DFT (PBE) gives a neutral vacant Te site (Vac_Te) (site 3 of 5) in Ge2Sb2Te5 in Cm (36-atom supercell, referenced to the pure elements) (remark: doubtful) a formation enthalpy of 1.21 eV. SCAN gives a (11-20)-oriented V2AlC MAX phase surface (4.3-Å-thick slab) an electronic DOS in a window of about ±0.2 eV centered on the Fermi energy of 0.463 states/eV per atom.